Relaxed structures from a DFT study of these cases:
- the reaction Sr* + 2 F* → Sr vacancy + SrF2(g) at a top Sr atom (originally bonded to 7 F) on SrF2(111)
- the reaction Sr* + 2 F* + 2 NH3(g) → Sr vacancy + SrF2(NH3)2(g) at a top Sr atom (originally bonded to 7 F) on SrF2(111)
- the etch reaction SrF2(s) + 2 NH3(g) → SrF2(NH3)2(g) of bulk SrF2 (Fm-3m)
- a top Sr atom (originally bonded to 7 F) carrying 1 NH3 on SrF2(111)

They can include metastable forms and reference structures, such as a clean host or a free molecule. Learned potentials proposed many of the starting structures, and made any amorphous part.

A molecule (2 F, 6 H, 2 N and 1 Sr atoms), relaxed in r2SCAN+rVV10:
11
pbc="F F F"
Sr -0.292 -0.203 0.35
F -2.378 -0.459 -0.27
F 0.711 -0.66 2.244
N 0.992 1.961 1.336
H 1.175 1.237 2.042
H 0.512 2.724 1.799
H 1.887 2.33 1.039
N -0.474 -1.614 -1.948
H -0.358 -2.619 -1.995
H -0.321 -1.269 -2.888
H -1.455 -1.427 -1.708
